MnCoPd2 in Fm-3m; DFT (r2SCAN); net moment: 0.6 μB per atom
La2RuOs3 in R-3m; DFT (r2SCAN); net moment: 0.1 μB per atom
CsCeZnS<sub>3</sub> in Cmcm, No. 63; DFT (r2SCAN); net moment: 0.0 μB per atom
Nb5Ru3 in Im-3m; DFT (r2SCAN); net moment: 0.0 μB per atom
Ba3HfO5 in P4/nmm; DFT (r2SCAN); net moment: 0.0 μB per atom
Mg3AlV8O16 in P-4m2; DFT (r2SCAN); net moment: 0.2 μB per atom
tetragonal PbNd4Te3 in I4/mmm; r2SCAN+rVV10 (remark: 4f moments left out); net moment: 0.0 μB per atom
Hg<sub>2</sub>SnS<sub>4</sub> in I-4, No. 82; r2SCAN+rVV10; net moment: 0.0 μB per atom
Nb5V7O30 in P2; r2SCAN+rVV10; net moment: 0.0 μB per atom
LaCu3Al2Ta2O12 in Pn-3; DFT (r2SCAN) (remark: the magnetic order is undecided); net moment: 0.1 μB per atom
Cd<sub>15</sub>PbGe<sub>8</sub>Si<sub>8</sub>P<sub>32</sub> in P-4, No. 81; r2SCANh; net moment: 0.0 μB per atom
Sm<sub>5</sub>NiBi<sub>2</sub> in Pbam, No. 55; DFT (r2SCAN) (remark: 4f moments left out; the magnetic order is undecided); net moment: 0.0 μB per atom
B-Nb<sub>2</sub>O<sub>5</sub> in C2/c, No. 15; DFT-PBEsol; net moment: 0.0 μB per atom
Sc<sub>2</sub>MoN<sub>4</sub> in Pnma, No. 62; DFT (r2SCAN); net moment: 0.0 μB per atom
Cs2TeBr2F4 in P-1; DFT (r2SCAN); net moment: 0.0 μB per atom
BiRh<sub>2</sub>Te<sub>3</sub> in Pm, No. 6; DFT (r2SCAN); net moment: 0.0 μB per atom
Ba<sub>2</sub>YRe<sub>2</sub>Co<sub>2</sub>Si<sub>4</sub> in I-4m2, No. 119; DFT (r2SCAN); net moment: 0.0 μB per atom
FeTiN<sub>2</sub> in Pnma, No. 62; DFT (r2SCAN); net moment: 0.0 μB per atom
YPt<sub>12</sub>Zn<sub>3</sub> in Im-3m, No. 229; DFT (r2SCAN); net moment: 0.0 μB per atom
Al4As3P in I-42m; DFT (r2SCAN); net moment: 0.0 μB per atom
Zn<sub>2</sub>Ta<sub>2</sub>NF<sub>11</sub> in I4/mmm, No. 139; hybrid DFT (HSE06); net moment: 0.0 μB per atom
jeppeite (K2Ti6O13) in C2/m; DFT (r2SCAN); net moment: 0.0 μB per atom
Ta<sub>2</sub>FeGe<sub>6</sub> in Immm, No. 71; DFT (r2SCAN); net moment: 0.2 μB per atom
Ti<sub>2</sub>V<sub>2</sub>O<sub>9</sub> in C2/m, No. 12; r2SCAN+rVV10; net moment: 0.0 μB per atom
Pt<sub>12</sub>Ge<sub>5</sub> in I4/m, No. 87; DFT (r2SCAN); net moment: 0.0 μB per atom
Ba<sub>3</sub>SiO in Pnma, No. 62; DFT (r2SCAN); net moment: 0.0 μB per atom
CdScHf<sub>2</sub>N<sub>2</sub> in P6<sub>3</sub>/mmc, No. 194; DFT (r2SCAN); net moment: 0.0 μB per atom
NbSCl in Pmmn, No. 59; vdW-DF3-opt2; net moment: 0.0 μB per atom
Hf<sub>26</sub>Ta<sub>4</sub>W<sub>2</sub>C<sub>19</sub>N<sub>13</sub> in P4/mmm, No. 123; DFT (r2SCAN); net moment: 0.0 μB per atom
β-Li<sub>5</sub>AlO<sub>4</sub>; DFT (r2SCAN); net moment: 0.0 μB per atom
Ra<sub>2</sub>NiPtO<sub>6</sub> in P-3m1, No. 164; r2SCAN+U; net moment: 0.0 μB per atom
ordered Ge<sub>0.375</sub>Si<sub>0.625</sub> in P-3m1, No. 164; r2SCAN+rVV10; net moment: 0.0 μB per atom